TiWAl4 [Amm2, No. 38] by DFT (LDA) -> density of states within about 0.2 eV of the Fermi level 0.625 states/eV per atom